crystal & system & theory & remark & result \\
\hline
SiO2(101) surface (α-cristobalite) bearing 4.9 OH/nm² as single silanols & reaction O-SiMe3* + OH → O-SiMe2(OH)* + Me (ligand's substitution by a radical; following O-H* + SiMe3(NMe2) → O-SiMe3* + HNMe2; the grafted Si is bonded to one O of the surface), periodic surface cell, 1.63 nm² & transition-state theory on r2SCAN+rVV10 & not checked against measurements; a barrierless path may exist; other bonds change too & log10 of the rate of crossing the barrier in s⁻¹ (from the gas at 1 Torr, per free site, 100 °C) 2.9; log10 of the rate of crossing the barrier in s⁻¹ (from the gas at 1 Torr, per free site, 200 °C) 2.8; log10 of the rate of crossing the barrier in s⁻¹ (from the gas at 1 Torr, per free site, 300 °C) 2.8; log10 of the rate of crossing the barrier in s⁻¹ (from the gas at 1 Torr, per free site, 400 °C) 2.8 \\
Si(111) covered by 1 ML F (one per top Si atom) & etch step (*Si)3Si• + C2F6(g) → (*Si)3SiF + CF3(CF2)(g) (the dangling bond taking F from C2F6), 1.15 nm^2 surface supercell & transition-state theory on r2SCAN+rVV10 & this method missed its lab check on barriers; semilocal DFT tends to lower or remove radicals' barriers & log10 of the rate of crossing the barrier in s⁻¹ (from the gas at 1 Torr, per free site, 25 °C) -10.7; log10 of the rate of crossing the barrier in s⁻¹ (from the gas at 1 Torr, per free site, 250 °C) -5.0; log10 of the rate of crossing the barrier in s⁻¹ (from the gas at 1 Torr, per free site, 600 °C) -1.7; log10 of the rate constant of crossing the barrier in s⁻¹ (from the adsorbed state, 25 °C) -3.4; log10 of the rate constant of crossing the barrier in s⁻¹ (from the adsorbed state, 250 °C) 3.7; log10 of the rate constant of crossing the barrier in s⁻¹ (from the adsorbed state, 600 °C) 7.5 \\